Calculated properties

| Compound | Symmetry | Case | Theory | Result |
|---|---|---|---|---|
| Pb4SeS3 | - | sheet | DFT (r2SCAN) | electron affinity 2.63 eV |
| orthorhombic ordered Zr0.2Ti0.8N (001) | Immm | thickness t = 15.3 Å | DFT (PBE) | surface energy γ 2.56 J/m2 |